crystal	space group	case	theory	remark	binding energy to the dislocation (positive if they attract, charge +1) [eV]
SiC	P63mc	N on C's site at the C core of the basal 90° Shockley partial, 4H polytype, Burgers vector 1/3⟨1-100⟩, line along ⟨11-20⟩, glide plane (0001), core structure: glide set, with the single-period reconstruction, one defect per 12.3 Å of line	dielectric-dependent r2SCAN hybrid on r2SCAN geometries	the same calculation in r2SCAN missed its lab check in Si; the clean core has a lower form, which was corrected for	0.55